Simulation summary

| Formula | Symmetry | Functional | Calculated energy gap [eV] |
|---|---|---|---|
| HgKBr3 | R3c | HSE | 1.07 |
| Hf5SiN8 | I-4 | PBE0@PBE | 3.41 |